Computed values

formula & space group & method & distance to the convex hull [meV atom⁻¹] & mass density [g cm⁻³] \\
\hline
Mg$_{2}$FeRuO$_{6}$ & R3 & r2SCAN+U & 6 & 4.89 \\